Calculated properties

With PBEsol, we obtain for AgHfZn in P6̄m2 a volume of 17 Å³ per atom.
With rVV10, we obtain for ordered Sn₀.₆Ge₀.₄Te₂ in P3̄m1 a formation energy of -0.1 eV per atom.